DFT results

PBEsol run on MnPtPdNi5 (P4/mmm) finished: average DOS within approximately ±0.4 eV of the Fermi level = 1.416 states/eV per atom, DOS spin polarization near E_F = -14.16 %, maximum atom-resolved spin moment = 3.131 μ_B